First-principles data

amorphous InGaZnO4, In atom (bonded to 5 O and 1 H; to 6 O without the defect; 2.14 Å from the defect) at an O vacancy holding two H (charge 0; as two H on metals; the missing O was bonded to 3 In and 1 Zn; nearest metals In at 2.1 Å, In at 2.3 Å, Zn at 2.3 Å, In at 2.4 Å and Zn at 2.9 Å) by LAK on r2SCAN geometries (remark: such values missed their lab check, which had only other elements; a learned potential made the glass; includes a lasting rearrangement of the glass) → C_Q (e²qQ/h) of ¹¹⁵In 188 MHz
amorphous In-Ga-Zn oxide (In:Ga:Zn = 2:2:1), In atom (bonded to 6 O at 2.10 to 2.33 Å), defect-free, quenched sample 3 by LAK on r2SCAN geometries (remark: such values missed their lab check, which had only other elements; a learned potential made the glass) → C_Q (e²qQ/h) of ¹¹⁵In -151 MHz
amorphous indium gallium zinc oxide with an atomic ratio of In:Ga:Zn = 2:1:1, In atom (bonded to 5 O and 1 H; to 6 O without the defect; 2.09 Å from the defect) at interstitial H (charge -1; as H on metal; nearest metals Zn at 1.6 Å, In at 2.1 Å, Ga at 2.7 Å, Zn at 2.8 Å and In at 3.2 Å) by LAK on r2SCAN geometries (remark: such values missed their lab check, which had only other elements; a learned potential made the glass; usually not the lowest form at this charge; the sign means little, as η is near 1) → C_Q (e²qQ/h) of ¹¹⁵In -207 MHz
amorphous In2O3, In atom (neighbours O at 2.21, 2.23, 2.26, 2.27 and 2.32 Å; H at 1.86 Å; nearest metal In at 3.32 Å; 1.86 Å from the defect) at an O vacancy holding one H (charge +1; as H on metal; the missing O was bonded to 3 In; nearest metals In at 2.3 Å, In at 2.7 Å, In at 2.8 Å, In at 2.8 Å and In at 3.6 Å) by HSE06 on r2SCAN geometries (remark: such values missed their lab check, which had only other elements; a learned potential made the glass) → C_Q (e²qQ/h) of ¹¹⁵In -205 MHz, electric-field-gradient (EFG) asymmetry η 0.69
amorphous In-Ga-Zn oxide (In:Ga:Zn = 4:2:3), In atom (bonded to 5 O at 2.05 to 2.25 Å) (the lower in coupling of 2 such), defect-free, quenched sample 6 by LAK on r2SCAN geometries (remark: such values missed their lab check, which had only other elements; a learned potential made the glass) → C_Q (e²qQ/h) of ¹¹⁵In 136 MHz
amorphous indium gallium oxide with an atomic In:Ga ratio of 3:1, In atom (bonded to 6 O; 2.47 Å from the defect) at interstitial H (charge -1; as a hydroxyl; nearest metals Ga at 2.5 Å, Ga at 2.5 Å, In at 2.5 Å, In at 2.6 Å and In at 2.7 Å) by r2SCAN (remark: such values missed their lab check, which had only other elements; a learned potential made the glass; metals trap two of the electrons, and in HSE06 such forms are almost never as stable as charge +1; the sign means little, as η is near 1) → C_Q (e²qQ/h) of ¹¹⁵In -173 MHz, electric-field-gradient (EFG) asymmetry η 0.97
amorphous In-Ga-Zn oxide (In:Ga:Zn = 1:2:1), In atom (bonded to 5 O and 1 H; to 5 O without the defect; 1.90 Å from the defect) at an O vacancy holding one H (charge +1; as H on metal; the missing O was bonded to 1 In and 2 Ga; nearest metals Ga at 1.9 Å, In at 2.0 Å, Ga at 2.9 Å, In at 3.1 Å and Zn at 3.3 Å) by r2SCAN (remark: such values missed their lab check, which had only other elements; a learned potential made the glass; includes a lasting rearrangement of the glass) → C_Q (e²qQ/h) of ¹¹⁵In 299 MHz, electric-field-gradient (EFG) asymmetry η 0.30